DFT results

When BaNi3As3 (barium nickel arsenide) in Pm-3n is calculated with r2SCAN meta-GGA, the η_Q(As) is 0.00, the magnitude of e²qQ/h at the As site is 27.3 MHz and the highest NQR transition frequency for As is 13.7 MHz. When AuSbS2 in C2/c is calculated with r2SCAN+rVV10, the modulus of elasticity in shear is 8.1 GPa, the Young's modulus of elasticity is 21.1 GPa, the ν is 0.30, the mass per unit volume is 6.35 g cm⁻³, the modulus of hydrostatic compression is 16.0 GPa and the A_U is 7.3. When C20H10ClFN2O in P-1 is calculated with r2SCAN+rVV10, the E_f is -0.07 eV atom⁻¹. We ran r2SCAN+U+rVV10 on Cs2MoBrCl5 in I4mm and found that its energy above the convex hull is 1 meV atom⁻¹ and its mass per unit volume is 3.76 g cm⁻³. We ran r2SCAN meta-GGA on Sc5Co4Zn in P4/mmm and found that its DOS(E_F) is 0.42 per eV per atom. We ran r2SCAN+rVV10 on Ba6P2I3Br in C2/m and found that its computed band gap including spin-orbit coupling is 0.00 eV. When the Y-Fe-Ga compound Y8FeGa2 in C2/m is calculated with r2SCAN meta-GGA, the average spin moment per Fe atom including induced moments is 1.97 Bohr magnetons. When the Y-Mg-In compound Y5MgIn3 in P63/mcm is calculated with r2SCAN meta-GGA, the average Bader volume per Y atom is 19.7 Å^3, the average Bader volume per Mg atom is 21.1 Å^3 and the average Bader volume per In atom is 42.8 Å^3. When BaTe2 in C2/c is calculated with r2SCAN+rVV10, the E_f is -1.40 eV atom⁻¹. When the Zr-Re-Zn compound Zr4ReZn3 in P4/mmm is calculated with r2SCAN meta-GGA, the D(E_F) with spin-orbit interaction is 0.40 per eV per atom. We ran r2SCAN meta-GGA on Y4HfN5 in I4 and found that its Y 4d orbital occupancy per atom is 1.5, its E_F-referenced center of mass of the occupied Y 4d partial DOS is -3.78 eV, its Hf 5d orbital occupancy per atom is 2.1, its E_F-referenced center of mass of the occupied Hf 5d partial DOS is -4.15 eV, its N 2p orbital occupancy per atom is 4.2 and its E_F-referenced center of mass of the occupied N 2p partial DOS is -3.81 eV. We ran HSE06 hybrid DFT on NaSCN in Pnma and found that its computed electronic band gap is 5.34 eV. We ran r2SCAN meta-GGA on the Mo-Fe-Ni compound MoFeNi14 in P4/mmm and found that its molybdenum site moment is 0.06 Bohr magnetons and its iron site moment is 3.27 Bohr magnetons. When C10H6N2S2 in C2/c is calculated with r2SCAN meta-GGA, the r2SCAN band gap without spin-orbit coupling is 1.69 eV. We ran r2SCAN meta-GGA on Zr2IrSi2 (zirconium iridium silicide) in P4/mbm and found that its interband imaginary permittivity ε″ at 0.5 eV is 3.3, its interband imaginary permittivity ε″ at 0.75 eV is 13, its interband imaginary permittivity ε″ at 1 eV is 15, its interband imaginary permittivity ε″ at 1.25 eV is 18, its interband imaginary permittivity ε″ at 1.5 eV is 19 and its interband imaginary permittivity ε″ at 2 eV is 22. We ran r2SCAN+rVV10 shifted to the HSE06 gap on C16H19OP in Pc and found that its real part of the refractive index at 589 nm with the electric field 7° off the a axis is 1.70, its index of refraction at 589 nm almost perpendicular to the ab-plane is 1.80 and its RI at 589 nm (along b) is 1.82. We ran r2SCAN+rVV10 on KDyMgCl6 in P-31c (remark: 4f levels left out) and found that its computed electronic band gap is 5.86 eV. When Ra2AmF8 (radium americium fluoride) in C2/m is calculated with r2SCAN meta-GGA, the electron effective mass along the b axis is 33 mₑ. We ran r2SCAN meta-GGA on Ce2PaHfN4 (cerium protactinium hafnium nitride) in P2/m and found that its net spin moment is 0.00 μB/atom. We ran r2SCAN meta-GGA on the Pd-Ag-Sn compound Pd12AgSn3 in P4/mmm and found that its E_f is -0.37 eV atom⁻¹. We ran r2SCAN meta-GGA on RhPt3 in I4/mmm and found that its interband imaginary permittivity ε″ at 3 eV is 12 and its interband imaginary permittivity ε″ at 5 eV is 4.4. When La2ZnGe3 (lanthanum zinc germanide) in Pmm2 is calculated with r2SCAN meta-GGA, the wavelength at the reflectance minimum is 480 nm and the reflectance at the dip is 43 %. When the Sr-Rh-Zn compound Sr2Rh3Zn in R-3m is calculated with r2SCAN meta-GGA, the interband imaginary permittivity ε″ at 0.5 eV is 50, the interband imaginary permittivity ε″ at 0.75 eV is 63, the interband imaginary permittivity ε″ at 1 eV is 40, the interband imaginary permittivity ε″ at 1.25 eV is 36, the interband imaginary permittivity ε″ at 1.5 eV is 24 and the interband imaginary permittivity ε″ at 2 eV is 17. We ran r2SCAN meta-GGA on Ti6ZnC4 (titanium zinc carbide) in Cmcm and found that its absorption cross section per particle volume (C_abs/V) for a small sphere immersed in water, 400 to 700 nm is 13 μm²/μm³ and its absorption cross section per particle volume (C_abs/V) for a small sphere immersed in water, 700 to 1350 nm is 6.2 μm²/μm³.